{"formula": "intermetallic V2Mo", "case": "(110)-oriented film, roughly 11 angstroms thick", "xc": "BEEF-vdW", "work function [eV]": 4.8}
{"formula": "intermetallic CoPt2Ni", "case": "(100)-oriented film, film thickness ca. 9 Å, Miller indices {110} in the underlying tetragonal lattice, Pd substitution at the outermost Pt positions", "xc": "PBEsol", "work function [eV]": 5.0}
{"formula": "MgNi5P2", "sg": "Immm", "case": "(010) surface, 9.6 Å film", "xc": "PBEsol", "work function [eV]": 4.2}
{"formula": "Pd2Te2SeS", "case": "sheet", "xc": "LDA", "remark": "doubtful", "work function [eV]": 6.2}
{"formula": "LaCu3P2", "sg": "C2/m", "case": "(100) surface, 19.8 Å film", "xc": "SOGGA", "work function [eV]": 3.5}
{"formula": "intermetallic Pt2Ga2Al(10-10) surface", "sg": "P-3m1, #164", "case": "11.0 Å thick film", "xc": "r²SCAN", "work function [eV]": 4.9}
{"formula": "BaPd2Al5", "sg": "Immm", "case": "(010) surface, 18.3 Å film", "xc": "HSE06", "work function [eV]": 3.4}
{"formula": "NiCu4Al5", "sg": "P4/mmm", "case": "(101) surface, 11.6 Å film", "xc": "LDA", "work function [eV]": 4.6}
{"formula": "Ca5Ag4Zn", "case": "(101) film, about 7 Å thick ({510} on the underlying cubic axes), with Au for the outermost Ag", "xc": "HSE06", "work function [eV]": 3.2}
{"formula": "intermetallic Ag4Zn(110) surface", "sg": "C2/m, #12", "case": "10.2 Å thick film", "xc": "BLYP", "work function [eV]": 3.9}
{"formula": "Y3Au5", "sg": "P-62m", "case": "(10-10) surface, 18.9 Å film", "xc": "r²SCAN", "work function [eV]": 3.4}
{"formula": "strontium palladium silicide SrPdSi3", "sg": "I4mm, #107", "case": "(100) surface plane, 8.5 Å thick film", "xc": "HSEsol", "work function [eV]": 3.9}